DFT results

GGA-PBEsol predicts that HfTiSi8C10 [Cm, monoclinic] (remark: doubtful: it includes the strain energy of another functional's geometry) has an enthalpy of mixing ΔH_mix from the Imm2 end members TiSi4C5 and HfSi4C5 of 0.459 meV/atom.